DFT results

Formula; Case; Theory; Remark; d_Mn-O (new bond, product state) [angstrom]
amorphous SiO2 with 4.1 OH per nm²; reaction O-H* + Mn(iPr-amd)2 → O-Mn(iPr-amd)* + HiPr-amd (Mn(iPr-amd)2 = bis(N,N'-diisopropylacetamidinato)manganese), 1.45 nm² cell; r²SCAN+rVV10; "one patch of a glass that a learned potential made; the slab has a lower form"; 1.87